When a surface Zr atom (bonded to 6 O, and to O of the adsorbate; 1.4 Å below the adsorbate-free surface's top heavy atom; one of 2 alike) beside reacted CF3COOH (split into C2F3O2 (on Zr) and H (on O)) on bare monoclinic ZrO2(-111) (coverage 0.75 per nm²) is calculated with r²SCAN on r²SCAN+rVV10 geometries (remark: other products may be lower), the atoms-in-molecules (AIM) charge on Zr in the ground state is 2.66 e, the final-state partial charge on Zr from Bader analysis, including the charge of the core hole is 2.71 e and the initial-state Zr 3d5/2 CLS range over like atoms (max − min) is 0.17 eV.